Computed values

harmonic transition-state theory on optB88-vdW//rev-vdW-DF2 run on reaction Ni(CH2CHCH2)(Cp)* → Ni(CH2CHCH)(Cp)* + H* on Si-terminated NiSi2(111) precovered with 2.6 N(CH3)2 per nm², supercell area of 1.15 nm² (remark: the same calculation in rev-vdW-DF2 missed its lab check on clean surfaces' barriers; may be too fast, as any rise to the separated fragments isn't counted) finished: lg(k_fwd/s⁻¹) at 200 °C = -0.1, lg(k_fwd/s⁻¹) at 300 °C = 2.3, lg(k_fwd/s⁻¹) at 400 °C = 4.0, common logarithm of the reaction probability per surface collision from the gas phase at 300 °C, layer blocking not included = -3.7
r2SCAN meta-GGA run on monoclinic P21/c HfO2 with 1.56% anion-site C doping and 1.56% of O sites vacant for charge compensation, fully relaxed Hf32CO62 supercell finished: ε_r^S (static, mean) = 17.7, lowest principal static κ at fixed strain = 15.0, intermediate principal value of the clamped static dielectric tensor = 18.4, highest principal static k value at fixed strain = 19.5